DFT results

SrMgO2 [Pnma]
functional: HSE06
calculated band gap: 5.2 eV

TiTa2O6 [C2/m]
functional: HSE06
calculated band gap: 0.0 eV

NaCuCdS2 [P3m1]
functional: HSE06
calculated band gap: 1.2 eV

Tm5Ir2 [C2/c]
functional: r²SCAN
remark: 4f levels left out
calculated band gap: 0.0 eV

Rb3TlO3 [C2/m]
functional: HSE06
calculated band gap: 2.7 eV

EuV(PO4)2 [C2/m]
functional: HSE06
calculated band gap: 0.1 eV

ZnTe [P63mc]
functional: HSE06
calculated band gap: 2.3 eV
measured: ZnTe (cubic, F-43m): band gap 2.28 eV (300 K, direct)

BaZn(CO3)F2 [P63/m]
functional: GW (G₀W₀@r²SCAN)
calculated band gap: 8.5 eV

CdScPuO6 [P-31c]
functional: HSE06
calculated band gap: 2.8 eV

FrLaNb2O7 [P4/mmm]
functional: HSE06
calculated band gap: 3.1 eV

LaMoN3 [Pm]
functional: r²SCAN
calculated band gap: 0.5 eV

RbNbCl6 [R-3]
functional: HSE06
calculated band gap: 3.3 eV